Calculated properties

* beta-trisilicon tetranitride, element: N, site: N1: BSE on r2SCAN BSE depth of the lowest-energy N K-edge XAS peak below the CBM -0.7 eV, nitrogen K-edge XANES linear dichroic signal 1.72 Mb
* MgGa2SiN4 (Pmn21), element: N, site: N2: BSE on r2SCAN BSE depth of the lowest-energy N K-edge XAS peak below the CBM -1.1 eV, nitrogen K-edge XANES linear dichroic signal 3.63 Mb